Calculations on Cu diffusion along the coherent interface of Al(111) with Ti-terminated TiN(111) (1:1 surface unit cells, twist angle 0°, in-plane strain in TiN of -5.6% and -5.6%) with RPBE (remark: the same calculation in r2SCAN missed its lab check; an idealized interface) yield a Cu_Al–V_Al pair migration barrier along [-101] of 0.42 eV and a Cu_Al–V_Al pair migration barrier along [1-21] of 0.42 eV. With r2SCAN on r2SCAN+rVV10 geometries, we obtain for a P atom (bonded to 3 Cl, and to Ir of the surface) of intact adsorbed PCl3 on Ir(111) with a quarter monolayer of O adsorbed at fcc hollows in a (2×2) pattern (adsorbate coverage of 0.98 per nm²) (remark: at best metastable, as a reacted form is lower) a Q<sub>Bader</sub> of P (ground state) of 1.80 e, a Bader charge of P with the core hole (hole charge included) of 0.79 e and a Bader electrons gained by the adsorbate upon core-hole creation (overestimates the charge transfer) of 1.01.